We ran r²SCAN+rVV10 on the band of the O-H stretch of hydrogen-bonded OH bonded to Si (the higher in wavenumber of 2 such; one mode per cell) at the reacting site before the step O-H* + O-SiH3* → (O)2SiH2* + H2 (earlier: SiH3(NiPr2) binds at O-H and loses NiPr2 as HNiPr2) on a-SiO<sub>2</sub> terminated by OH at an areal density of 4.1 nm⁻² (slab model with a cell area of 1.5 nm²) (remark: not checked against measurements; one small patch, and a learned potential made the glass) and found that its out-of-plane IR intensity per cell is 16 km/mol.
When the band of the skeletal bend at N bonded to two C and Hf (mixed with the skeletal bend at Hf bonded to three N and Si; Hf-N stretch of N bonded to two C and Hf; the lower in wavenumber of 2 such; one mode per cell) at the reacting site after the step Si-H* + Hf(NEtMe)4 → Si-Hf(NEtMe)3* + HNEtMe on H/Si(100)-(2×1) at 1 ML coverage (one H on each dimerized Si) (slab model with a cell area of 1.2 nm²) is calculated with r²SCAN+rVV10 (remark: not checked against measurements; this method's intensities are noisy on Si and Ge, and weak ones by twofold or more; the product may have lower forms), the out-of-plane IR intensity per cell is 1.5 km/mol.